compound  space group  case  theory  remark  Q (V_Ir mechanism, equilibrium, Ir-rich, from the most stable site) [eV]  activation energy for Ir-vacancy-mediated diffusion at equilibrium under O-rich conditions, referenced to the most stable site [eV]
IrO$_2$  P4$_2$/mnm  sodium impurity atoms dissolved, chemical potentials bounded by the elemental phases or spontaneous vacancy formation, competing compounds not considered  DFT (r2SCAN)  this method missed its lab check; this route is in doubt  7.85  4.99